Calculated properties

PET-OMat-S (machine-learned potential) predicts that Zn_Mg^{×} (site 3 of 3) in Zn2Cd3Mg3O8 (#38) (32-atom supercell, elemental reference states) has a formation energy of 2.7 eV. hybrid DFT (HSE06) gives Al_i^{×} in AlIn4P4Sb (#44) (30-atom supercell, elemental reference states) (remark: doubtful: it includes the strain energy of another functional's geometry) a formation energy of 3.0 eV. hybrid DFT (HSE06) gives V_Ni^{×} (site 2 of 5) in Ni10ScLa (#47) (24-atom supercell, elemental reference states) (remark: doubtful: it includes the strain energy of another functional's geometry) a formation energy of 1.4 eV. r²SCAN+rVV10 predicts that At_Cl^{×} in PbCs2Cl2At2 (#139) (35-atom supercell, elemental reference states) (remark: doubtful: it includes the strain energy of another functional's geometry) has a formation energy of 1.4 eV. PET-OMat-S (machine-learned potential) gives V_Sc^{×} in Al2GaScN4 (#65) (32-atom supercell, elemental reference states) a formation energy of 7.8 eV. MACE-MPA-0 (machine-learned potential) predicts that Y_Bi^{×} in Bi3Y4 (#220) (Y-rich limit, 28-atom supercell) has a formation energy of 1.7 eV. hybrid DFT (HSE06) predicts that V_Sb^{×} (site 1 of 4) in AlGa2Sb3 (#25) (24-atom supercell, elemental reference states) (remark: doubtful: it includes the strain energy of another functional's geometry) has a formation energy of 3.7 eV. DFT (r2SCAN) predicts that a neutral Ta vacancy (site 1 of 3) in HfTa5W6 (C2/m) (24-atom cell, from the pure elements) has a formation energy of 5.3 eV. PET-OMAD-S (machine-learned potential) predicts that a neutral N vacancy (next to 1 Y and 5 Zr) in YZr3N4 (Cmmm) (32-atom cell, from the pure elements) has a formation energy of 3.5 eV. hybrid DFT (HSE06) predicts that a neutral In-on-Ag antisite in AgIn (P6/mmm) (36-atom cell, In-rich) (remark: doubtful: it includes the strain energy of another functional's geometry) has a formation energy of 0.5 eV. r²SCAN+D3(BJ)-ATM gives H_i^{×} in ZnFr2Te2 (#15) (30-atom supercell, elemental reference states) (remark: doubtful: it includes the strain energy of another functional's geometry) a formation energy of 2.0 eV. r²SCAN+rVV10 gives V_Si^{×} (9-fold site) in ZrCo6Si4 (#187) (33-atom supercell, elemental reference states) a formation energy of 4.3 eV. r²SCAN+D3(BJ) gives a neutral O vacancy (site 2 of 2) in CdO (P63mc) (32-atom cell, O-rich) a formation energy of 2.7 eV. hybrid DFT (HSE06) gives Al_Ge^{×} in AlScGe (#129) (24-atom supercell, elemental reference states) (remark: doubtful: it includes the strain energy of another functional's geometry) a formation energy of 0.5 eV. DFT (LDA) predicts that a neutral Ir vacancy (next to 4 Ir and 6 Si) in Ir3PtNi4Si8 (Pm) (32-atom cell, from the pure elements) (remark: doubtful: it includes the strain energy of another functional's geometry) has a formation energy of 1.9 eV. hybrid DFT (HSE06) predicts that C_i^{×} in Si7C (#121) (Si-rich limit, 32-atom supercell) (remark: doubtful: it includes the strain energy of another functional's geometry) has a formation energy of 2.3 eV. DFT (r2SCAN) predicts that Si_i^{×} in Ti2WSiC4 (#6) (32-atom supercell, elemental reference states) has a formation energy of 1.5 eV. MACE-MPA-0 (machine-learned potential) gives V_Cu^{×} in Sn2InCu (#123) (32-atom supercell, elemental reference states) a formation energy of -0.2 eV. hybrid DFT (HSE06) predicts that a neutral Zr vacancy (13-fold site) in Hf3ZrO (P1) (30-atom cell, from the pure elements) (remark: doubtful: it includes the strain energy of another functional's geometry) has a formation energy of 3.2 eV. vdW-DF2 predicts that a neutral Sr vacancy in Sr2IrGaO6 (C2/m) (30-atom cell, from the pure elements) (remark: doubtful: it includes the strain energy of another functional's geometry) has a formation energy of 7.3 eV. SevenNet-l3i5 (machine-learned potential) gives Ni_i^{×} in In3NiPt2La3 (#157) (27-atom supercell, elemental reference states) a formation energy of 1.0 eV. r²SCAN+D3(BJ) gives Ir_Hf^{×} in Ir3HfB4 (#176) (32-atom supercell, elemental reference states) a formation energy of 4.3 eV. N12 gives H_i^{×} in Al3LaGe2 (#194) (48-atom supercell, elemental reference states) (remark: doubtful: it includes the strain energy of another functional's geometry) a formation energy of 0.1 eV. r²SCAN+rVV10 predicts that a neutral Y-on-Fe antisite in Y3Fe4Si4 (I-43m) (33-atom cell, from the pure elements) has a formation energy of 2.9 eV. DFT (LDA) predicts that Ge_Si^{×} (site 3 of 5) in Sn3Ge4Si5 (#6) (24-atom supercell, elemental reference states) (remark: doubtful: it includes the strain energy of another functional's geometry) has a formation energy of -0.1 eV. hybrid DFT (HSE06) gives Zn_i^{×} in Zn3GeSb4 (#121) (32-atom supercell, elemental reference states) (remark: doubtful: it includes the strain energy of another functional's geometry) a formation energy of -0.5 eV. PET-MAD-S 1.6 (machine-learned potential) gives Te_S^{×} in Zn4SSeTe2 (#82) (32-atom supercell, elemental reference states) a formation energy of 0.9 eV. MACE-MPA-0+D3(BJ) (machine-learned potential) gives V_I^{×} (6-fold site) in AuCuCs2I6 (#139) (30-atom supercell, elemental reference states) a formation energy of 0.9 eV. MS1 gives V_Ta^{×} (site 3 of 3) in Nb2Ta6CN3 (#10) (24-atom supercell, elemental reference states) (remark: doubtful: it includes the strain energy of another functional's geometry) a formation energy of 2.6 eV. DFT-PBEsol predicts that Ru_Al^{×} in AlCoRu (#216) (24-atom supercell, elemental reference states) has a formation energy of 1.8 eV. DFT (r2SCAN) gives a neutral Li interstitial in Ga8N3P3Sb2 (Pm) (32-atom cell, from the pure elements) a formation energy of -0.8 eV. hybrid DFT (HSE06) gives O_i^{×} in Mn2RaO3 (#12) (36-atom supercell, elemental reference states) a formation energy of -0.7 eV.